First-principles data

optB88-vdW gives ordered Hf0.5Zr0.5Mo1.5W0.5 [#160] (remark: doubtful: it includes the strain energy of another functional's geometry) an energy of mixing ΔE_mix (reference states: HfZrW4 and HfZrMo4, both in space group F-43m) of 8.318 meV atom⁻¹. PET-MAD-S 1.6+D3(BJ) (machine-learned potential) predicts that a substitutional Cl impurity at the S site in Mg2SO [#123] (1-in-8 doping, with +0.5% equibiaxial strain parallel to (001)) has a substitution energy E_sub of 0.55 eV. HSE06@PBE gives a (100)-oriented surface of ordered Mg0.5Zn0.5F2 [#65] (10.1 Å thick layer) a computed minimum direct energy gap of 6.583 eV. rev-vdW-DF2 gives a 2D sheet of ZnSnS2 [#160] (1-layer-thick film) a ΔEf of -0.50 eV atom⁻¹. PBEsol predicts that a neutral Ga vacancy in AgCuGa2O4 [P-6m2] (32-atom cell) (remark: doubtful) has a M_tot per cell of 0.072 Bohr magnetons and a largest local magnetic moment (spin contribution) of 0.032 Bohr magnetons. PBE+D3(BJ) predicts that BiScSTe2 [#160] has a lattice parameter a of 4.044 Å, a lattice parameter c of 29.08 Å, a crystal density of 6.545 g/cm³, a mean distance to the closest neighbouring atom of 2.845 Å and an average interlayer spacing of 9.695 Å. PBEsol predicts that ordered Sn0.625Si0.25Ge0.125 [#121] has a ΔEf of 0.09 eV atom⁻¹. EAM (force field) predicts that a (100)-oriented surface of TiW2 [#12] (7.8 Å thick layer) has a γ_surf of 2.24 J m-2. GLLB-SC gives a sheet of Sn2Ge2Se3Te [Pm] (2 layers) a computed minimum direct energy gap of 0.946 eV. LDA gives a (100)-oriented surface of SrAg2As2 [#129] (6.6 Å thick layer) a mean density of states in a window of roughly ±0.2 eV centred on EF of 0.494 states/eV per atom. PBEsol gives a thin film exposing the (11-20) face of AuAg (roughly 9 Å in thickness, a {110} face of the cubic parent, outermost silver substituted with zinc) a mean density of states in a window of roughly ±0.2 eV centred on EF of 0.291 states/eV per atom. HSE06 gives a sheet of ZrTe2 (remark: doubtful: the k-points may have missed a band edge, or a crossing of bands) a computed VBM–CBM gap of 0.17 eV. PBEsol predicts that a (100)-oriented surface of TiSiO4 [#31] (8.4 Å thick layer) has a γ_surf of 1.51 J m-2. r²SCAN gives the neutral In vacancy (site 5 of 5) in In5AlAs6 [#156] (cell size N_atoms = 36) an average outward displacement of the defect's nearest neighbors of -0.319 Å and a maximum atomic displacement in the host lattice of 0.369 Å. GFN1-xTB (tight binding) predicts that ordered TiMo0.5W0.5S4 [#6] (remark: doubtful: it relaxed to a cell whose proportions differ from the given one's by over 8%) has a mean density of states in a window of roughly ±0.4 eV centred on EF of 0.546 states/eV per atom, a Hill shear modulus of 23.49 GPa, a polycrystalline Young's modulus (Hill) of 61.86 GPa, a highest Γ-point phonon frequency of the simulation cell of 417.4 cm⁻¹, an energy of mixing ΔE_mix (reference states: TiMoS4 and TiWS4, both in space group R3m) of -3.738 meV atom⁻¹ and a Poisson's ratio νH in the Hill approximation of 0.317. r2SCAN+SOC gives TaWMo2S8 [#25] a mean density of states in a window of roughly ±0.4 eV centred on EF of 0.247 states/eV per atom. PBE gives Hf2Zr2CN3 [#187] a mean density of states in a window of roughly ±0.4 eV centred on EF of 0.257 states/eV per atom. r2SCAN+rVV10 gives AgAuCu2In8 [#89] (remark: doubtful: it includes the strain energy of another functional's geometry) an energy of mixing ΔE_mix (reference states: AgCuIn4 and AuCuIn4, both in space group I422) of -1.223 meV atom⁻¹. revTPSS gives a (100)-oriented surface of TaNbO5 [#31] (9.6 Å thick layer) an ionisation energy of 6.16 eV. r²SCAN gives the neutral N vacancy (site 2 of 6) in InAl2N3 [#156] (cell size N_atoms = 36) an average outward displacement of the defect's nearest neighbors of 0.076 Å and a maximum atomic displacement in the host lattice of 0.118 Å. LDA gives a (11-20)-oriented surface of ordered In0.5Ga0.5P0.5As0.5 [#160] (4.1 Å thick layer) an EA of 3.78 eV. PET-OMat-S (machine-learned potential) predicts that ordered Ta1.5Nb0.5VN3 [#174] has a bulk modulus K of 294 GPa. PBE gives a neutral Co interstitial in Co2NiSi6 [P-3m1] (36-atom cell, from the pure elements) a defect formation energy of -0.01 eV. rev-vdW-DF2 predicts that a 2D sheet of FeBr3 [#148] (2-layer slab) has an EA of 6.52 eV. r2SCAN+rVV10 gives a 2D sheet of ReSSe [#164] (1-layer-thick film) (remark: doubtful) a work function Φ of 4.41 eV. PBE predicts that the (100) surface of TiPtGe2 [Pmn21] (7.4 Å film) has a computed VBM–CBM gap of 0.00 eV. PBE gives a (11-20)-oriented surface of ordered In0.8Ga0.2P [#160] (8.3 Å thick layer) an ionisation energy of 5.28 eV. HSEsol predicts that the (11-20) surface of AgCuCl2 [P3m1] (7.9 Å film) has an EA of 3.82 eV. PET-OMat-S (machine-learned potential) gives W6Cr7 [R-3m] (remark: without LO-TO splitting) a top zone-centre optical mode of 358 cm⁻¹. PBEsol predicts that neutral H in an interstitial position in fcc In (cell size N_atoms = 27) has a mean density of states in a window of roughly ±0.4 eV centred on EF of 0.449 states/eV per atom. PBE predicts that a (010)-oriented surface of YSc2AlN4 [#12] (6.4 Å thick layer) has a computed VBM–CBM gap of 0.96 eV. AM05 gives a substitutional Ga impurity at the Sn site in zinc-blende Sn0.5Ge0.5 (sublattice concentration 1/16) (remark: doubtful) a mean density of states in a window of roughly ±0.4 eV centred on EF of 0.122 states/eV per atom.